DFT results

Compound  Symmetry  Case  Method  Remark  Result  observed
monoclinic Rb2Na3ReO6  C2/m  Pr_Na, Wyckoff position 4h (0, 0.17, 0.5)  r²SCAN with HSE06 band edges  further charges may be stable; 4f levels left out  transition level ε(2+/1+) measured from the VBM 2.14 eV; transition level ε(2+/1+) measured down from the CBM 1.40 eV  -
trigonal Sm2O2(CN2)  P-3m1  Sm_i  r²SCAN with HSE06 band edges  further charges may be stable; 4f levels left out  acceptor ionization energy (0/1−) 4.20 eV; transition level ε(0/1−) measured down from the CBM 0.85 eV; transition level ε(1−/3−) measured from the VBM 4.42 eV; transition level ε(1−/3−) measured down from the CBM 0.63 eV  -
α-quartz GeO2  -  V_Ge-F_O complex  r2SCAN  F_O–v_Ge(-3) may not be converged; F_O–v_Ge can rearrange into a lower defect  transition level ε(1−/3−) measured from the VBM 3.16 eV  -
monoclinic SbO2F  Cc  N_O, site at 0.24 0.38 0.26, multiplicity 4, Wyckoff letter a  r²SCAN with HSE06 band edges  -  transition level ε(3+/2+) measured from the VBM 1.07 eV; transition level ε(3+/2+) measured down from the CBM 2.16 eV; acceptor ionization energy (0/1−) 3.09 eV; transition level ε(0/1−) measured down from the CBM 0.14 eV  -
YSc2In3Se6  C2/m  In vacancy, site 4h at 0 0.16 0.5  r²SCAN+rVV10 with HSE06 band edges  Its formation energy is below zero at every Fermi level, so either the crystal takes up this defect in bulk, or a competing phase that would limit it isn't listed  acceptor ionization energy (0/1−) 0.00 eV; transition level ε(0/1−) measured down from the CBM 0.73 eV  -
ZB InP  -  Si_In  r²SCAN+rVV10 with HSE06 band edges  further charges may be stable  transition level ε(1+/0) measured from the VBM 1.41 eV; donor ionization energy (1+/0) 0.01 eV  InP (F-43m): defect level below the conduction band = 7 meV (for Si, donor, In site)
monoclinic InGaZnO4  P2/m  V_Zn-Mg_Zn complex, ordered alloy  r2SCAN  the host may rearrange around Mg_Zn–v_Zn(+1); a lower state of Mg_Zn–v_Zn(+1) may be missing  transition level ε(1+/2−) measured from the VBM 0.22 eV  -
monoclinic CaMg3GeN4  Cm  V_N, site at 0.73 0 0.33, multiplicity 2, Wyckoff letter a  DD-RSH-CAM  further charges may be stable  transition level ε(3+/2+) measured from the VBM 0.51 eV; transition level ε(3+/2+) measured down from the CBM 2.39 eV; transition level ε(2+/1+) measured from the VBM 0.76 eV; transition level ε(2+/1+) measured down from the CBM 2.14 eV; transition level ε(1+/0) measured from the VBM 2.88 eV; donor ionization energy (1+/0) 0.02 eV  -
Ga4Sb3As  I-42m  Si on Ga's site  HSE06  -  transition level ε(1+/0) measured from the VBM 0.87 eV; donor ionization energy (1+/0) 0.00 eV  -
NaCl-type BaTe  -  Y_Ba  HSE06  -  transition level ε(1+/0) measured from the VBM 2.26 eV; donor ionization energy (1+/0) 0.04 eV  -
orthorhombic Ti3O3N2  Cmcm  S_N  HSE06  further charges may be stable  transition level ε(1+/0) measured from the VBM 2.72 eV; donor ionization energy (1+/0) 0.01 eV  -
tetragonal CsNaTe  P4/nmm  I_Te  HSE06  -  transition level ε(1+/0) measured from the VBM 2.84 eV; donor ionization energy (1+/0) 0.06 eV  -
orthorhombic Cd2SiAs4  Pnma  H_i  r²SCAN with HSE06 band edges  -  transition level ε(1+/1−) measured from the VBM 0.16 eV; transition level ε(1+/1−) measured down from the CBM 0.61 eV  -
bixbyite In2O3  Ia-3  C on O's site next to Zr on In's site  HSE06  at or just beyond a band edge in HSE06  acceptor ionization energy (0/1−) 2.80 eV; transition level ε(0/1−) measured down from the CBM -0.20 eV  -
monoclinic Na2CaZrSi2O7F2  P21/c  S_F, crystallographic site 4e, x/a = 0.37, y/b = 0.13, z/c = 0.99  DD-RSH-CAM  further charges may be stable  transition level ε(3+/1+) measured from the VBM 3.25 eV; transition level ε(3+/1+) measured down from the CBM 6.23 eV; transition level ε(1+/0) measured from the VBM 4.05 eV; donor ionization energy (1+/0) 5.42 eV; acceptor ionization energy (0/1−) 4.75 eV; transition level ε(0/1−) measured down from the CBM 4.73 eV  -
α-GeTe  R3m  Mg_i  r²SCAN+rVV10 with HSE06 band edges  further charges may be stable  transition level ε(2+/1+) measured from the VBM 0.72 eV; transition level ε(2+/1+) measured down from the CBM 0.00 eV; transition level ε(1+/0) measured from the VBM 0.72 eV; donor ionization energy (1+/0) 0.00 eV  -